{"formula": "clean amorphous InGaZnO₄ surface", "case": "surface Zn atom (bonded to 3 O, and to O of the adsorbate; 1.6 Å below the adsorbate-free surface's top heavy atom) beside intact adsorbed Si(OEt)4, adsorbed at an areal density of 0.86/nm²", "xc": "r2SCAN+rVV10", "remark": "one small patch, and a learned potential made the glass; at best metastable, as a reacted form is lower", "minimum bond distance r_min(Zn–O) [Å]": 1.91, "largest bonded Zn–O distance [Å]": 2.04, "substrate–adsorbate bond distance d(Zn–O) [Å]": 2.04}